Compound  Space group  Case  Method  Result
CaGa4O7  C2/c  Pb_Ga (site 2 of 2), 1 of 8 replaced  r²SCAN  theoretical largest energy gap near the Fermi level 1.508 eV; theoretical energy gap between occupied and unoccupied states 0.197 eV
MgLaYAg  P4mm  -  vdW-DF-C09  D(E) averaged from about 0.2 eV below to about 0.2 eV above EF 1.032 states/eV per atom; mean carrier speed at the Fermi energy 2.561 10⁵ m/s
ReSTe  P-1  two-dimensional structure, N = 2 layers  HSE06+D3  theoretical lowest direct band-gap energy E_dir 1.599 eV
TiPd6In  P4/mmm  neutral V_Pd (next to 2 In, 8 Pd and 2 Ti), 32-atom supercell, referenced to the pure elements  PET-OMAD-S (machine-learned potential)  E_form 1.77 eV